{"compound": "W-for-Si substitution near the SiO2/Si3N4 interface", "system": "at a depth of 1.2 Å in amorphous SiO2 from interface 2, with 1 N and 3 O nearest neighbors", "method": "DFT-HSE06", "remark": "one site in one model; this method missed its lab check", "isotropic hyperfine coupling constant A_iso of the 183W nucleus with the most spin density, charge state -1 [MHz]": -28.5}
{"compound": "W replacing Hf near the interface of amorphous HfO2 on a single WSe2 layer", "system": "layer: amorphous HfO2, distance from interface 1: 5.9 Å, bonded atoms: 7 O", "method": "HSE06+D3(BJ)", "remark": "one site in one model; this method missed its lab check", "isotropic hyperfine coupling constant A_iso of the 183W nucleus with the most spin density, charge state -1 [MHz]": -127.9}